Calculations on Mo2ZrS8 (space group P-3m1) with DFT (LDA) yield a harmonic mean of the directional hole effective masses of 0.671 mₑ.
Calculations on AlTlO2 (space group Ima2) with DFT-r2SCAN yield a harmonic mean of the directional hole effective masses of 3.490 mₑ.
With r2SCAN+D3(BJ), we obtain for C17H22B10 (space group P-1) (at 1 GPa) (remark: doubtful) a harmonic mean of the directional hole effective masses of 3.629 mₑ.
With rev-vdW-DF2, we obtain for Ge2S3 (space group Pnma) (remark: doubtful: the gap is so narrow that the bands may be inverted) a harmonic mean of the directional hole effective masses of 0.588 mₑ.
With r2SCAN+D3(BJ), we obtain for C2H5N11O2 (space group P-1) (at 4.5 GPa) (remark: doubtful) a harmonic mean of the directional hole effective masses of 6.760 mₑ.
With BLYP+D3, we obtain for Al4InAsSb4 (space group I-4) (at 1 GPa) a harmonic mean of the directional hole effective masses of 0.158 mₑ.
With DFT-r2SCAN, we obtain for GeSiO4 (space group P-421m) a harmonic mean of the directional hole effective masses of 1.287 mₑ.
With DFT-PBEsol, we obtain for Li4OBr2 (space group I4/mmm) (+1% biaxial strain in the (110) plane) (remark: doubtful) a harmonic mean of the directional hole effective masses of 1.712 mₑ.
Calculations on K2CaSe2 (space group P-3m1) with DFT (LDA) (remark: doubtful) yield a harmonic mean of the directional hole effective masses of 2.228 mₑ.
Calculations on AsOF (space group P21) (-0.5% biaxial strain in the (010) plane) with rev-vdW-DF2 yield a harmonic mean of the directional hole effective masses of 1.839 mₑ, a strain energy per atom of 0.261 meV/atom and a mean biaxial stress (tension positive) of -0.155 GPa.
Calculations on C7H8Te (space group P21) with PBEsol+D3(BJ) yield a harmonic mean of the directional hole effective masses of 2.305 mₑ.
Calculations on Bi2CdO4 (space group C2/m) with DFT-r2SCAN yield a harmonic mean of the directional hole effective masses of 0.975 mₑ.
With EV93, we obtain for MoPb3O6 (space group C2/m) (-3% biaxial strain in the (001) plane) a harmonic mean of the directional hole effective masses of 0.621 mₑ and a median photon energy of the optical transitions of 4.598 eV.
With DFT-PBEsol, we obtain for Zn5BeS4Te2 (space group P3m1) a harmonic mean of the directional hole effective masses of 0.284 mₑ.
With DFT-r2SCAN, we obtain for BaAs2O6 (space group C2/c) (-1.5% uniaxial strain along [001]) a harmonic mean of the directional hole effective masses of 2.028 mₑ, a strain energy per atom of 1.493 meV/atom and a uniaxial stress (tension positive) of -2.059 GPa.
Calculations on stannite InMn2CuSe4 with r2SCAN+rVV10 yield a harmonic mean of the directional hole effective masses of 0.743 mₑ and a highest spin moment of any atom of 4.330 μB.
Calculations on Cr2InLuO8 (space group P-3m1) with optB88-vdW yield a harmonic mean of the directional hole effective masses of 1.477 mₑ.
Calculations on NiFr2F6 (space group Fm-3m) (-0.75% biaxial strain in the (001) plane) with DFT-r2SCAN yield a harmonic mean of the directional hole effective masses of 2.791 mₑ.
With r2SCAN+D3(BJ), we obtain for Sn4GeSSe9 (space group Cm) a harmonic mean of the directional hole effective masses of 0.414 mₑ.
With DFT-PBEsol, we obtain for La2CaO4 (space group Fd-3m) a harmonic mean of the directional hole effective masses of 2.356 mₑ, an arithmetic mean of the Voigt and Reuss shear moduli of 36.16 GPa, a Young's modulus E in the Hill approximation of 96.42 GPa, an elastic stiffness constant C11 of 137.5 GPa and an elastic stiffness constant C12 of 75.94 GPa.
Calculations on Kr (space group Fm-3m) (at 6 GPa) with rVV10 (remark: doubtful) yield a harmonic mean of the directional hole effective masses of 0.962 mₑ.
Calculations on LiAlW2O8 (space group P-3m1) with AM05 (remark: doubtful) yield a harmonic mean of the directional hole effective masses of 2.165 mₑ.
With TPSS, we obtain for Mg4Sn3GeAs8 (space group P1) a harmonic mean of the directional hole effective masses of 0.207 mₑ.
With TASK, we obtain for Zn2HgCd2Te5 (space group I-4m2) a harmonic mean of the directional hole effective masses of 0.235 mₑ.